Calculated properties

With HSE06, we obtain for La2ScAlO6 [#87] a computed lowest direct band-gap energy E_dir of 4.932 eV.
With r²SCAN, we obtain for Lu2Cu2SrPbS6 [#38] an average volume per atom of 21.0 Å^3/atom.
Calculations on MoTe2 [#11] with rev-vdW-DF2 yield a D(E) averaged from about 0.4 eV below to about 0.4 eV above EF of 0.377 states/eV per atom.
Calculations on ordered Ge0.25Si0.75O2 [#10] (keeping the SnSi3O8 lattice) with LDA yield a computed bandgap of 2.93 eV.
With HSE06+D3, we obtain for C3H12AlN [#160] ((11-20) in-plane biaxial strain of +3.6%, no out-of-plane cell relaxation) a computed lowest direct band-gap energy E_dir of 6.761 eV, a directionally averaged hole effective mass (harmonic mean) of 3.875 m0, a strain energy per atom of 0.421 meV per atom and a mean in-plane normal stress in the tension-positive convention of 0.514 GPa.
Calculations on Ta5W2 [#12] with r2SCAN+SOC yield a D(E) averaged from about 0.2 eV below to about 0.2 eV above EF of 0.895 states/eV per atom.
With PBEsol, we obtain for La2Ni3Pd4 [#69] (keeping the La2Pt3Pd4 lattice) a computed bandgap of 0.00 eV.
With SG4, we obtain for VMo3 [Fm-3m] an average volume per atom of 14.7 Å^3/atom.
Calculations on In2Ga3P5 [Imm2] with r²SCAN yield an average volume per atom of 22.3 Å^3/atom.
Calculations on Ca4S3 [#166] with r²SCAN yield an average volume per atom of 26.1 Å^3/atom.
Calculations on SiO2 [#4] with r²SCAN yield an electron effective mass of 0.55 m0. Measurements on SiO2 (amorphous) find an electron mass of 0.5 m_e (film, tunnelling effective mass, thermally grown thin oxide, Fowler-Nordheim tunnelling).
Calculations on TiS2O6 [#164] with SevenNet-l3i5+D3(BJ) (machine-learned potential) (remark: without LO-TO splitting) yield an ω_max(Γ) of 1073 cm-1.
With PBEsol, we obtain for Hf4N3 [#166] a D(E) averaged from about 0.2 eV below to about 0.2 eV above EF of 0.417 states/eV per atom.
With SOGGA, we obtain for Mn3NbCd8 [#156] (at a pressure of 10 GPa) a net spin moment of 0.74 μB/atom.
Calculations on Cu2HgGeSTe3 [#8] with HSE06 (remark: doubtful: it includes the strain energy of another functional's geometry) yield a formation energy of -0.24 eV per atom.
Calculations on YPd5Al4 [#123] (uniaxially strained by +0.75% along [100]) with r²SCAN yield a length of lattice vector c of 15.96 Å, a ρ of 7.813 g cm⁻³, an average distance from each atom to its closest neighbor of 2.668 Å, a smallest first-neighbour distance of palladium of 2.604 Å and a longest Pd–X distance (X = first-shell neighbor) of 3.132 Å.